Computed values

r2SCAN+rVV10 predicts that a (001)-oriented surface of Sr2PtBON [P4/nmm] has a work function of 1.35 eV.

DFT-r2SCAN predicts that TaAlC2 [P63/mmc] has a volume of 10.4 Å³/atom.

DFT-PBEsol predicts that CsCu5AuP2 [P4/mmm] (compare: mixture) has a volume in PBEsol of 18.18 Å³ per atom and a formation energy in PBEsol of -0.178 eV per atom.

DFT-r2SCAN predicts that V-phase Sc2AlSi2 has a density of 3.32 g/cm³, an energy above competing phases of -25 meV/atom, a cohesive energy of 4.94 eV/atom and a states at Fermi level of 0.31 per eV per atom.

r2SCAN+rVV10 predicts that a (01-18)-oriented surface of Ga4Te3S [R3m] (remark: perhaps lowered by a distortion) has a surface energy of 0.45 J/m2.

the study of a defect (r2SCAN, against HSE06's band edges) predicts that a substitutional silver impurity at the strontium site in BaSr5O6 [C2/m] has a defect's formation energy in mid-gap, under the growth that favours it of 0.47 eV.

DFT-r2SCAN gives KBa3BiTe2 [Cc] a net moment of 0.00 μB/atom.

a learned potential, on a structure that the potential relaxed and DFT didn't gives ScZrSi2Se2 [P4mm] a volume by a learned potential, on a structure that it relaxed and DFT didn't of 18.12 Å³ per atom, a formation energy by a learned potential, on a structure that it relaxed and DFT didn't of -1.199 eV per atom and an energy above rivals by a learned potential, on a structure that it relaxed and DFT didn't of 85 meV per atom.

DFT-r2SCAN predicts that K2Hf3Pd9P7 [P-6] has a bulk modulus of 125 GPa.

r2SCAN+U gives Ba2NiIrO6 [P3m1] a shear modulus of 55 GPa and a Young's modulus of 142 GPa.

DFT-r2SCAN gives marcasite-type RuSb2 a bulk modulus of 126 GPa.

HSE06+D3 gives Cs2NaSb [P63/mmc] a net moment of 0.00 μB/atom.

DFT-PBEsol predicts that NaMg3Pt2Ga2 [P3m1] has an energy of formation of -0.53 eV/atom.

DFT-r2SCAN predicts that MgZnO2 [P2/m] has a net moment of 0.00 μB/atom.

G0W0@r2SCAN (with r2SCAN's spin-orbit coupling added) predicts that CaCdTe2 [R-3m] has a calculated least direct gap by G0W0 with spin-orbit coupling of 2.65 eV and a calculated excess of the least direct gap over the band gap by G0W0 with spin-orbit coupling of 0.30 eV.

an optimally tuned hybrid with spin-orbit coupling predicts that LaTaO4 [P2/c] has a calculated band gap of 6.19 eV.

r2SCAN+U predicts that K4Sr4BiV3O16 [P1] has a bulk modulus of 57 GPa.

r2SCAN+rVV10 gives Ga4Si9P10Te3 [P42/mmc] a net moment of 0.00 μB/atom.

r2SCAN+U+rVV10 gives PbMoSbO4 [P42/m] a density of 7.00 g/cm³ and an energy above competing phases of -22 meV/atom.

DFT-r2SCAN predicts that a (112)-oriented surface of TiVAl2 [I4/mmm] has a surface energy of 1.74 J/m2.

DFT-r2SCAN gives MgSiTeO6 [P312] a volume of 10.3 Å³/atom.

DFT-r2SCAN predicts that HoBiIn2O6 [Pmc21] (remark: 4f moments left out) has a net moment of 0.00 μB/atom.

DFT-r2SCAN predicts that Mo2Pt [C2/m] has a density of 13.90 g/cm³, an energy above competing phases of 88 meV/atom, a cohesive energy of 5.79 eV/atom and a states at Fermi level of 0.64 per eV per atom.

r2SCAN+rVV10 gives interstitial H in MnSnTe2 [R-3m] a binding energy of one added H atom of -1.12 eV, a volume that one added H atom takes up of 6.3 Å³ and a change of the cell's net moment with one H atom added of 0.96 μB.